First-principles data

crystal  symmetry  functional  incompressibility [GPa]
cubic IrMgLa$_{4}$  #216  r²SCAN  47
monoclinic Al$_{3}$Ni$_{2}$Y$_{2}$  #12  r²SCAN  98
orthorhombic Ba$_{6}$Ge$_{5}$N$_{2}$  #59  r²SCAN  40
orthorhombic Ag$_{2}$CoSc$_{3}$  #65  r²SCAN  91
tetragonal Sn$_{2}$Pd$_{9}$V  #123  r²SCAN  171
triclinic Bi$_{3}$Ba$_{4}$F$_{17}$  #1  r²SCAN  70
orthorhombic SnZrSeS$_{3}$  #31  r²SCAN+rVV10  34
hexagonal Al$_{3}$Ti$_{10}$Sb$_{3}$  #189  r²SCAN  120
orthorhombic AlZn$_{2}$Pt$_{2}$NiZr$_{3}$  #38  r²SCAN  156
tetragonal AuNbZrHf  #99  r²SCAN  138
tetragonal Mg$_{5}$Si$_{3}$  #140  r²SCAN  57
tetragonal Ga$_{5}$Ni$_{2}$Ti  #139  r²SCAN  132
tetragonal Au$_{3}$Pd$_{4}$V  #139  r²SCAN  168
cubic La$_{4}$Sb$_{3}$  #220  r²SCAN+rVV10  60
tetragonal Fe$_{3}$V$_{2}$Ta  #123  r²SCAN  139
KLi6IrO6  R-3m  r²SCAN  101